First-principles data

## phenol adsorbed on Si(100)-(2×1), with one Cl on each dimer atom, not dissociated, surface concentration 0.85E14 cm-2
r2SCAN+rVV10 results
smallest interatomic distance between non-bonded adsorbate C and surface Cl atoms: 3.41 Å